We ran DFT (r2SCAN) on ZrPO$_4$ in Cm and found that its high-frequency edge of the phonon DOS is 1214 cm⁻¹, its frequency of the highest longitudinal optical (LO) mode at the Γ point is 1214 cm⁻¹, its average phonon frequency ⟨ω⟩ is 455 cm⁻¹, its equivalent Debye temperature for the first phonon frequency moment is 874 K, its widest phononic band gap is 60 cm⁻¹ and its zero-point energy correction is 84.7 meV per atom.
When InAu$_2$SbSe$_4$ in P1 is calculated with r2SCAN+rVV10, the high-frequency edge of the phonon DOS is 244 cm⁻¹, the frequency of the highest longitudinal optical (LO) mode at the Γ point is 244 cm⁻¹, the average phonon frequency ⟨ω⟩ is 116 cm⁻¹, the equivalent Debye temperature for the first phonon frequency moment is 223 K, the widest phononic band gap is 40 cm⁻¹ and the zero-point energy correction is 21.6 meV per atom.
We ran DFT (r2SCAN) on Y$_2$GeO$_7$C in P$\bar{1}$ and found that its high-frequency edge of the phonon DOS is 1519 cm⁻¹, its frequency of the highest longitudinal optical (LO) mode at the Γ point is 1519 cm⁻¹, its average phonon frequency ⟨ω⟩ is 462 cm⁻¹, its equivalent Debye temperature for the first phonon frequency moment is 885 K, its widest phononic band gap is 279 cm⁻¹ and its zero-point energy correction is 85.8 meV per atom.
We ran DFT (r2SCAN) on Sr4Ru4O11 in P1 (remark: may be too low, without LO-TO splitting) and found that its high-frequency edge of the phonon DOS is 679 cm⁻¹.
We ran DFT (r2SCAN) on La2O2(CO3) in C2/c and found that its high-frequency edge of the phonon DOS is 1568 cm⁻¹, its average phonon frequency ⟨ω⟩ is 434 cm⁻¹, its equivalent Debye temperature for the first phonon frequency moment is 832 K, its widest phononic band gap is 330 cm⁻¹, its zero-point energy correction is 80.7 meV per atom and its isochoric specific heat capacity (298 K) is 0.389 J/g·K.
We ran DFT (r2SCAN) on Na$_2$S$_2$O$_6$·2H$_2$O in Pnma and found that its high-frequency edge of the phonon DOS is 3708 cm⁻¹, its frequency of the highest longitudinal optical (LO) mode at the Γ point is 3708 cm⁻¹, its average phonon frequency ⟨ω⟩ is 754 cm⁻¹, its equivalent Debye temperature for the first phonon frequency moment is 1446 K, its widest phononic band gap is 1876 cm⁻¹ and its zero-point energy correction is 140.2 meV per atom.
When Dy4B6O15 in C2/c is calculated with DFT (r2SCAN), the high-frequency edge of the phonon DOS is 1208 cm⁻¹, the frequency of the highest longitudinal optical (LO) mode at the Γ point is 1208 cm⁻¹, the average phonon frequency ⟨ω⟩ is 554 cm⁻¹, the equivalent Debye temperature for the first phonon frequency moment is 1062 K, the widest phononic band gap is 0 cm⁻¹ and the zero-point energy correction is 103.0 meV per atom.
When O3-type VNaS$_2$ is calculated with DFT (r2SCAN) (remark: may be too low, without LO-TO splitting), the high-frequency edge of the phonon DOS is 368 cm⁻¹.